Computed values

L12 Pd3Fe [Pm-3m, No. 221] was studied in DFT (PBEsol), where its volume equals 14 Å³ per atom.
Within DFT (PBEsol), SnGe [R-3m] (+3% biaxial strain in the (0001) plane) is found to have an energy relative to the unstrained cell of 16.59 meV/atom and a mean in-plane stress, positive in tension of 3.152 GPa.
Within DFT-LDA, trigonal CaCdZnS3 [P3m1, No. 156] is found to have a hole mass (harmonic mean over directions) of 0.632 m_e.
GaAl2BN4 [Cm] was studied in DFT (PBE), where its mean electron effective mass equals 0.35 electron masses.
Within DFT (PBEsol), cubic MoRu2Al [Fm-3m, No. 225] is found to have a bulk modulus of 266 GPa.
SnGeTe2 [Cm] was studied in MACE-MPA-0 (machine-learned potential), where its lowest optical phonon at the zone centre (negative if imaginary) equals 67.08 cm⁻¹.
Within HSE06@PBE, orthorhombic Al3P2As [Imm2, No. 44] is found to have a calculated band gap of 2.2 eV.
cubic triiron tetraoxide [Fd-3m, No. 227] ((110) plane strained biaxially by -1.6%) was studied in DFT (PBEsol) (remark: not the ground state), where its calculated band gap equals 0.0 eV.